| formula | case | theory | remark | result |
|---|---|---|---|---|
| the reaction AlCpI* → Al(Cp)* + I* on Al/Rh-terminated RhAl(110) | - | RPBE//rev-vdW-DF2 | the barrier may be far too high, as the path may not begin at the reactant's lowest pose | ETS − EIS, with the adsorbed reactant as initial state 0.20 eV |
| reaction Al(CH3)3* → Al(CH3)2* + CH3* on Al-terminated θ-CuAl2(001) precovered with 1.6 hfac per nm² | 1.83 nm² cell, hfac: hexafluoroacetylacetonate | optB88-vdW//rev-vdW-DF2 | the same calculation in rev-vdW-DF2 missed its lab check on clean surfaces' barriers; the surface itself rearranges; the barrier may be far too high, as the path may not begin at the reactant's lowest pose; the layer rearranges into a higher form than its reference, and a lower one may exist | ETS − EIS, with the adsorbed reactant as initial state 0.36 eV |
| the reaction MoCp(CO)2(NO)* → MoCp(CO)(NO)* + CO* on Mo(321) | - | r2SCAN+rVV10//rev-vdW-DF2 | the same calculation in rev-vdW-DF2 missed its lab check; the barrier may be too low, as DFT didn't follow the whole path; it probably has a faster way to split | ETS − EIS, with the adsorbed reactant as initial state 0.58 eV; transition-state energy relative to the gas-phase reactant -6.50 eV |
| reaction TiCpCl* → Ti(Cp)* + Cl* on Si-terminated TiSi(210) (axes b < c < a) | - | RPBE//rev-vdW-DF2 | the top lies below the separated reactants or products | ETS − EIS, with the adsorbed reactant as initial state 0.76 eV |
| reaction SiI* → I* + Si* on Si-terminated C49-TiSi2(021) (axes a < c < b) | - | RPBE//rev-vdW-DF2 | the barrier may be too low, as DFT didn't follow the whole path | ETS − EIS, with the adsorbed reactant as initial state 0.48 eV |
| bond scission of adsorbed CCO that gives C2* and O* on nickel (111) | - | r2SCAN+rVV10//rev-vdW-DF2 | the same calculation in rev-vdW-DF2 missed its lab check | ETS − EIS, with the adsorbed reactant as initial state 2.19 eV |
| reaction CH2C* → CH2* + C* on Sc/Si-terminated ScSi(010) (axes c < a < b) | - | rev-vdW-DF2 | this method missed its lab check; the program warned about an electronic state | ETS − EIS, with the adsorbed reactant as initial state 1.79 eV |
| reaction Ir(cod)* → Ir(cyclo[CH2CH2CHCHCH2CHCHCH])* + H* on Al/Ir-terminated IrAl(110) | cod: 1,5-cyclooctadiene | r2SCAN+rVV10//rev-vdW-DF2 | the same calculation in rev-vdW-DF2 missed its lab check | ETS − EIS, with the adsorbed reactant as initial state 1.11 eV |
| surface dissociation step CH3N* + * → CH3* + N* on Al/Co-terminated CoAl(110) | - | optB88-vdW//rev-vdW-DF2 | the same calculation in rev-vdW-DF2 missed its lab check | ETS − EIS, with the adsorbed reactant as initial state 1.72 eV |
| the reaction cyclo[CCH2CCHCHCHCHCH]* → cyclo[CCCH2CCHCHCHCH]* + H* on Si-terminated PtSi(011) (axes b < a < c) | - | rev-vdW-DF2 | this method missed its lab check | ETS − EIS, with the adsorbed reactant as initial state 1.26 eV |
| the reaction Ta(NH)Br2* → Ta(NH)Br* + Br* on N-terminated ε-TaN(10-11) | - | RPBE//rev-vdW-DF2 | the saddle is mainly another motion than the bond's breaking | ETS − EIS, with the adsorbed reactant as initial state 0.61 eV |
| H2O* → OH* + H* on Ru(10-15) precovered with 8.9 O/nm² | 1.35 nm² cell | optB88-vdW//rev-vdW-DF2 | the same calculation in rev-vdW-DF2 missed its lab check on clean surfaces' barriers; the layer rearranges into a higher form than its reference, and a lower one may exist; the search may have missed a lower arrangement of the layer | ETS − EIS, with the adsorbed reactant as initial state 1.55 eV; transition-state energy relative to the separately adsorbed products 0.96 eV; transition-state energy relative to the gas-phase reactant 0.51 eV; ETS(covered) − ETS(clean), both relative to the gas phase 0.79 eV |